Simulation summary

formula	case	theory	remark	smallest-magnitude principal value of the ¹¹⁵In hyperfine tensor [MHz]	intermediate-magnitude principal value of the ¹¹⁵In hyperfine tensor [MHz]	¹¹⁵In hyperfine A-tensor eigenvalue with the largest absolute value [MHz]
bixbyite In$_2$O$_3$	(Mo$_{\mathrm{In}}$–Al$_{\mathrm{In}}$) defect complex, charge +1, spin 1, on the In site with 6 O at a mean 2.18 Å and the In site with 6 O at a mean 2.19 Å, about C1 symmetry, nucleus: In with 6 O at 2.12 to 2.26 Å, 3.3 Å from the atom with the most spin	HSE06	the isotropic part lacks core polarization	110	110	115